* CsCaLaCl6 (P312): PET-MAD-S 1.6 (machine-learned potential) elastic constant C44 6.52 GPa, Poisson's ratio (Hill average) 0.309, longitudinal speed of sound in a polycrystal 2.680 km/s, transverse speed of sound in a polycrystal 1.408 km/s, elastic Debye temperature 139.3 K
* CuHf2Ru (Fm-3m, #225): AM05 formation energy -0.38 eV/atom
* Ga2HfMg (P4/mmm, #123): r²SCAN density 8.165 g/cm³, mean distance to the nearest neighbour 2.883 Å, lattice constant a 4.195 Å, lattice constant c 3.955 Å, mean distance from the Hf site to its 12 nearest neighbours 2.911 Å
* Ga3GdO6 (R3, #146), uniaxially strained by +1.2% along [0001]: PET-OMat-S (machine-learned potential) lowest optical phonon at the zone centre (negative if imaginary) 120.6 cm⁻¹
* CGaW2 (P6_3/mmc, #194), at 6 GPa: r²SCAN density of states within about 0.2 eV of the Fermi level 0.484 states/eV per atom
* PbZn3Se2Te2 (Pm): DD-r²SCANH computed smallest direct gap 2.465 eV
* AuBiO4 (I-4): r²SCANh computed band gap 1.51 eV
* ordered Mg0.25Cd0.25Zn0.5Te (R3m, #160): PBEsol (remark: without LO-TO splitting) highest zone-center phonon frequency 274 cm-1
* InZn2 (Cmcm, #63): HSE06 (remark: doubtful: the cell is unstable against strain in DFT) shear modulus (Hill average) 17.22 GPa, Young's modulus (Hill average) 46.86 GPa, Poisson's ratio (Hill average) 0.361, longitudinal speed of sound in a polycrystal 3.306 km/s, transverse speed of sound in a polycrystal 1.542 km/s, elastic Debye temperature 194.5 K
* BaP2Pt (P2/m, #10): HISS+SOC computed band gap 0.00 eV
* HgTe (F-43m, #216), uniaxially strained by +1% along [111]: r²SCAN+rVV10 energy relative to the unstrained cell 0.534 meV/atom, uniaxial stress, positive in tension 0.508 GPa
* MgSc2Se (R-3m, #166): optB86b-vdW density of states within about 0.2 eV of the Fermi level 0.761 states/eV per atom, mean Fermi velocity 2.865 10⁵ m/s
* Co4Fe3Ge (P4/mmm, #123), at 4 GPa: LDA computed band gap 0.00 eV
* Se6VZr2 (P-31m, #162): rVV10 formation energy -1.04 eV/atom
* LaSO (I4/mmm): r²SCAN formation energy -2.92 eV/atom
* Al3P2Sb (I-4m2, #119), (001) plane strained biaxially by +1%: r²SCAN volume 23.4 Å³/atom
* LiZn2GaSe4 (I-42m): HISS elastic Debye temperature 276.7 K
* GaN6Sc5 (P2/m, #10): PBEsol formation energy -1.72 eV/atom
* Mg2PbSiSb4 (I-4): LDA computed band gap 0.18 eV
* Mo3N4V (P-6m2, #187): HSE06 computed band gap 0.00 eV
* Ga4Te5S (Cm): r²SCAN hole mass (harmonic mean over directions) 0.322 m_e, highest zone-centre vibration of the computed cell 336.0 cm⁻¹, energy of mixing from Ga2S3 and Ga2Te3 in the I41md structure -3.737 meV/atom
* BaF6Ti (Fm-3m, #225): PBEsol (remark: doubtful) mean electron effective mass 4.80 m_e
* HfO2 (P42/nmc), -2.4% biaxial strain in the (100) plane: PBEsol mean electronic relative permittivity 5.238, long-wavelength refractive index (mean over directions) 2.289; vs measured: unstrained HfO2 (phase not stated): electronic permittivity = 4 (refractive index squared), refractive index = 2.122 (at 589 nm)
* Cd2Cs2SSe2 (C2/m, #12), (100) plane strained biaxially by -1%: evGW@r²SCAN computed smallest direct gap 3.029 eV